Simulation summary

Calculations on a Ga atom (bonded to 4 O; 2.75 Å from the defect) at an O vacancy (charge 0; the missing O was bonded to 2 Ga and 1 Zn; nearest metals Zn at 1.4 Å, Ga at 1.7 Å, Ga at 2.8 Å, Ga at 3.6 Å and In at 3.7 Å) in reduced-density amorphous InGaZnO4 (ρ = 5.24 g cm⁻³) with LAK on r²SCAN geometries (remark: such values missed their lab check; a learned potential made the glass) yield a quadrupole coupling C_Q of ⁷¹Ga of 16.9 MHz.